Q: What does r²SCAN ΔSCF on r²SCAN+rVV10 geometries give for a surface Ir atom (bonded to 9 Ir, and to Cl and W of the adsorbate; 0.2 Å above the adsorbate-free surface's top heavy atom; one of 2 alike) beside reacted WCl6 (split into Cl5W (on Ir) and Cl (on Ir)) on adsorbate-free Ir (111) facet (adsorption density 0.98 nm⁻²) (remark: its lab check passed, but had no case like this; other products may be lower)?
A: The core-level Ir 4f7/2 binding energy (from the Fermi level, calibrated to one measured line) is 60.61 eV, the core-level Ir 4f7/2 binding-energy shift (relative to the substrate's own line) is -0.20 eV, the initial-state part of the Ir 4f7/2 shift (relative to the substrate's own line) is -0.25 eV and the final-state (screening) part of the Ir 4f7/2 shift (relative to the substrate's own line) is 0.05 eV.